Computed values

rhombohedral InSbNi2O6 (space group R3) by PW91+U => total magnetic moment per atom 0.00 μB per atom
orthorhombic RuCo7 (space group Amm2), +2% uniaxial strain along [010] by DFT-PBE => total magnetic moment per atom 1.42 μB per atom
rhombohedral Li2Co3BiO8 (space group R-3m) by DFT-r2SCAN => total magnetic moment per atom 0.00 μB per atom
cubic Cs2MoNaF6 (space group Fm-3m) by PW91 => total magnetic moment per atom 0.30 μB per atom
orthorhombic Gd2LaRu8C6 (space group Fmmm) by PBE+U => total magnetic moment per atom 0.84 μB per atom
tetragonal La2AlNiO6 (space group P4/mmm), +1% biaxial strain in the (001) plane, other dimensions held by DFT-r2SCAN => total magnetic moment per atom 0.06 μB per atom
monoclinic Sn2VMn3O8 (space group C2/m) by PBE+U => total magnetic moment per atom 0.20 μB per atom
VWTe4, 2D form by DFT-PBEsol => total magnetic moment per atom 0.09 μB per atom
cubic YFeNi4Se8 (space group F-43m), at 1.5 GPa by DFT-PBE => total magnetic moment per atom 0.05 μB per atom
triclinic GdCuW2O8 (space group P-1) by PBE+U => total magnetic moment per atom 0.58 μB per atom
orthorhombic Rb2CuCl4 (space group Cmce), +2% biaxial strain in the (001) plane, other dimensions held by DFT-PBEsol => total magnetic moment per atom 0.14 μB per atom
rhombohedral Bi2FeScO6 (space group R3) by DFT-r2SCAN => total magnetic moment per atom 0.50 μB per atom